YbLu3O4Cl4 (Pm) / B3LYP (remark: doubtful: it includes the strain energy of another functional's geometry) / mixing energy relative to YbOCl and LuOCl in the R-3m structure: 0.013 meV atom⁻¹